Simulation summary

- Pb2Lu2O5 [P4/mmm]: r²SCAN hole effective mass (harmonic mean over directions) 0.679 m_0
- Ba2ZnS3 [Pnma], +0.8% biaxial strain in the (001) plane: r²SCAN hole effective mass (harmonic mean over directions) 0.801 m_0, strain energy 0.847 meV/atom, half-trace of the in-plane stress tensor (compression negative) 0.633 GPa
- orthorhombic ordered Sn0.5Ge0.5O2 [Cmmm, No. 65]: TPSS hole effective mass (harmonic mean over directions) 1.369 m_0
- rhombohedral CaBi2SiO6 [R3, No. 146]: SCAN hole effective mass (harmonic mean over directions) 1.966 m_0
- n-butane (C4H10), pressure: 3 GPa: mTASK (remark: doubtful) hole effective mass (harmonic mean over directions) 2.117 m_0
- Pb4S2SeTe [I-42m]: SCAN hole effective mass (harmonic mean over directions) 0.548 m_0
- monoclinic C6H14O5 [C2, No. 5], pressure: 4.5 GPa: r2SCAN+rVV10 hole effective mass (harmonic mean over directions) 1.861 m_0
- C3H6N10O3 [P1], at 6 GPa: r2SCAN+D3(BJ) hole effective mass (harmonic mean over directions) 1.772 m_0
- tetragonal CClN [I4mm, No. 107]: r2SCAN+D3(BJ) (remark: doubtful) hole effective mass (harmonic mean over directions) 1.678 m_0
- hexagonal BaPdO3 [P6_3mc, No. 186], keeping the CaPdO3 lattice: r²SCAN (remark: doubtful) hole effective mass (harmonic mean over directions) 3.349 m_0
- orthorhombic ScOBr [Pmmn, No. 59]: HSE06+D3(BJ) (remark: doubtful) hole effective mass (harmonic mean over directions) 1.517 m_0
- orthorhombic In2AlBN4 [Amm2, No. 38]: GGA-PBEsol hole effective mass (harmonic mean over directions) 0.198 m_0, median optical excitation energy 5.511 eV
- C2H7N3S2 [P-1], at 2 GPa: PBEsol+D3 (remark: doubtful) hole effective mass (harmonic mean over directions) 3.579 m_0
- W2Mo2SeTe7 [P3m1], -1% uniaxial strain along [1-100]: r2SCAN+rVV10 (remark: doubtful: two programs disagree under rev-vdW-DF2) hole effective mass (harmonic mean over directions) 1.602 m_0
- trigonal CsYCdCl6 [P312, No. 149], keeping the CsScCdCl6 lattice: r²SCAN (remark: doubtful) hole effective mass (harmonic mean over directions) 4.336 m_0
- tetragonal CS2 [P4_2/mnm, No. 136]: r2SCAN+D3(BJ) (remark: doubtful) hole effective mass (harmonic mean over directions) 0.985 m_0
- monoclinic C18H8N4O2 [C2/m, No. 12], pressure: 2 GPa: r²SCAN hole effective mass (harmonic mean over directions) 1.693 m_0
- Ruddlesden-Popper Ba2ZrO4 [I4/mmm]: PBEsol+SOC hole effective mass (harmonic mean over directions) 1.525 m_0
- triclinic C9Fe3O9Te2 [P-1, No. 2], pressure: 0.5 GPa: r2SCAN+rVV10+SOC (remark: doubtful) hole effective mass (harmonic mean over directions) 4.731 m_0
- B3 BeTe, (111) biaxial strain, ε = +0.8%: LDA hole effective mass (harmonic mean over directions) 0.293 m_0
- tetragonal BeMgO2 [I-42d, No. 122]: r²SCAN hole effective mass (harmonic mean over directions) 1.124 m_0, G_Hill 75.67 GPa, Hill-averaged Young's modulus 196.8 GPa, C11 265.0 GPa, C12 123.5 GPa
- beta-KrF2, pressure: 4 GPa: r2SCAN+rVV10 hole effective mass (harmonic mean over directions) 1.617 m_0
- rhombohedral In4Al3P4As3 [R3m, No. 160], pressure: 0.5 GPa: r²SCAN hole effective mass (harmonic mean over directions) 0.280 m_0
- Ba2ZnO3 [Immm], +2% uniaxial strain along [100], other dimensions held: r²SCAN (remark: doubtful) hole effective mass (harmonic mean over directions) 1.640 m_0